formula, symmetry, theory, bulk modulus K [GPa]
B2 Ga1 O6 V1, No. 148, DFT (r2SCAN), 211
Ru3 Sc2 Si1, No. 194, DFT (r2SCAN), 179